Calculated properties

1. antiparallel bilayer HfSe<sub>2</sub> with AbC AcB stacking, sites lettered from the bottom, anions in capitals: rev-vdW-DF2 (remark: not checked against measurements; sensitive to the choice of valence shells) vdW gap d<sub>vdW</sub> (atomic plane to atomic plane) 3.108 Å